{"compound": "cubic RuSi", "space_group": "P213", "system": "keeping the CoSi lattice", "method": "DFT (PBEsol)", "isotropic Poisson ratio (VRH)": 0.336, "polycrystalline longitudinal sound velocity [km/s]": 9.161, "vt (polycrystal) [km/s]": 4.557, "Debye temperature from elastic wave velocities [K]": 694.2}
{"compound": "orthorhombic Cs2PbZnBr6", "space_group": "Pmm2", "method": "HSE06@PBE", "computed direct gap Eg,dir [eV]": 2.532}